{"formula": "Cu3Mg", "sg": "Pm-3m", "xc": "DFT (PBEsol)", "remark": "doubtful", "Fermi-surface average of v_F [10⁵ m/s]": 10.34}